DFT results

With PBEsol on HSE06 geometries, we obtain for interstitial H (charge +1; 2.1 Å into the amorphous InGaZn4O7 from the interface; nearest its centre are H at 0.0 Å, O at 1.0 Å and O at 2.4 Å) in a stack of a-Al2O3/a-InGaZn4O7 stack (remark: atoms' shifts narrowly missed their lab check; one small model of the interface) a defect-induced In 3d BE shift in the initial-state approximation (one atom, 2.6 Å from the defect center) of 0.41 eV, a defect-induced In 3d BE shift in the initial-state approximation (one atom, 2.7 Å from the defect center) of 0.42 eV, a defect-induced Al 2p BE shift in the initial-state approximation (one atom, 2.9 Å from the defect center) of 0.29 eV, an initial-state contribution to the defect-induced O 1s binding-energy shift ΔE_B of an individual atom 2.9 Å from the defect center (algebraically lower of 2 distinct shifts at that distance) of 0.17 eV, a defect-induced O 1s BE shift without final-state effects (one atom 2.9 Å from the defect center, higher signed value of the 2 site types there) of 0.28 eV and an initial-state contribution to the defect-induced O 1s binding-energy shift ΔE_B of an individual atom 3.0 Å from the defect center (algebraically lower of 2 distinct shifts at that distance) of 0.21 eV.